DFT results

| crystal | system | method | remark | highest ν_harm [cm^-1] |
|---|---|---|---|---|
| aqueous [Ru(C6H4O2)3]³⁻ ion | octahedral, doublet, ligand bound by 6 phenolic O; ligand, in any protonation state: catecholate | B3LYP-D4/C-PCM with no outer waters | - | 3184 |
| aqueous-phase [Pt(C3H4N2)2(H2O)2]2+ | square planar, singlet, ligand bound by 2 ring N, protonated at ring N ×2; ligand, in any protonation state: pyrazole | B3LYP-D4/C-PCM with no outer waters | - | 3770 |
| [Ge(C2H2O3)(OH)3]⁻(aq) | trigonal bipyramidal, singlet, ligand bound by 1 alcohol O and 1 carboxyl O; ligand, in any protonation state: glycolate | B3LYP-D4/C-PCM with no outer waters | - | 3806 |
| [Sc(H2PO4)2(H2O)4]⁺ in aqueous solution | octahedral, singlet, ligand bound by 2 phosphoryl O, protonated at phosphoryl O ×4; ligand, in any protonation state: phosphate | B3LYP-D4/C-PCM with no outer waters | - | 3838 |
| aqueous [PtBr(H2O)3]⁺ | square planar, singlet | B3LYP-D4/C-PCM with no outer waters | - | 3775 |
| [Ta(C9H6NO)(OH)4] species in an aqueous medium | distorted octahedral, singlet, ligand bound by 1 phenolic O and 1 ring N; ligand, in any protonation state: 8-hydroxyquinolinate | B3LYP-D4/C-PCM with no outer waters | - | 3835 |
| aqueous-phase [Au(C2HO4)(H2O)3]2+ | square planar, singlet, ligand bound by 1 carboxyl O, protonated at carboxyl O; ligand, in any protonation state: oxalate | B3LYP-D4/C-PCM with no outer waters | - | 3694 |
| [Ni(H2O2)(O2)(H2O)4]⁺ in aqueous solution | octahedral, quartet, ligand bound by 1 O and 1 OH, protonated at O and coordinated O; ligand, in any protonation state: peroxide | B3LYP-D4/C-PCM with no outer waters | a ligand is largely a radical, so the oxidation state is only formal | 3822 |
| aqueous [Sc(C5H7O2)(OH)(H2O)3]⁺ | octahedral, singlet, ligand bound by 2 carbonyl O; ligand, in any protonation state: acetylacetonate | B3LYP-D4/C-PCM with no outer waters | - | 3846 |
| [AsO(C6H4O2)(OH)]²⁻ in aqueous solution | trigonal pyramidal, singlet, ligand bound by 1 phenolic O; ligand, in any protonation state: catecholate | B3LYP-D4/C-PCM with no outer waters | - | 3186 |
| [VO(H2PO4)(H3PO4)(OH)(H2O)2]⁺ in aqueous solution | distorted octahedral, singlet, ligand bound by 2 phosphoryl O, protonated at phosphoryl O ×5; ligand, in any protonation state: phosphate | B3LYP-D4/C-PCM with no outer waters | - | 3800 |
| aqueous-phase [Ce(C2F3O2)(H2O)8]2+ | tricapped trigonal prismatic, doublet, ligand bound by 1 carboxyl O; ligand, in any protonation state: trifluoroacetate | B3LYP-D4/C-PCM with no outer waters | - | 3837 |